Q: What does PET-OMat-S (machine-learned potential) give for ordered Ba0.8Ca0.2Te in No. 166 (remark: without LO-TO splitting)?
A: The highest zone-center phonon frequency is 175 cm-1.

Q: What does GW (G0W0 from PBEsol) give for C15H10O2 in No. 2?
A: The calculated band gap is 3.6 eV.

Task: estimate the HSE06+D3 result for tungsten diselenide in No. 187 (+3% biaxial strain in the (0001) plane).
Answer: lattice constant a 3.364 Å, lattice constant c 20.08 Å, density 8.650 g/cm³, mean distance to the nearest neighbour 2.535 Å, shortest distance from W to its first shell of neighbours 2.535 Å and longest distance from W to its first shell of neighbours 2.535 Å
Experiment gives unstrained WSe2 (P63/mmc) a density of 9.2 g/cm³.

Task: estimate the PET-OMat-S (machine-learned potential) result for In5GaAl2Sb8 in Cm (+3% biaxial strain in the (001) plane).
Answer: energy relative to the unstrained cell 6.742 meV/atom and mean in-plane stress, positive in tension 1.698 GPa

Task: estimate the MACE-MPA-0 (machine-learned potential) result for Ba4Sr6NiPd in Pmmm (remark: without LO-TO splitting).
Answer: highest zone-center phonon frequency 138 cm-1

Q: What does DFT-HSE06 give for TaZrInAl in No. 99?
A: The volume is 19 Å³/atom.

Task: estimate the EV93 result for FePd4Ni4 in No. 12 (+2% biaxial strain in the (100) plane).
Answer: net magnetic moment 0.8 μB/atom

Task: estimate the DFT-r2SCAN result for Co6In2SnSb in P-6m2.
Answer: calculated band gap 0.0 eV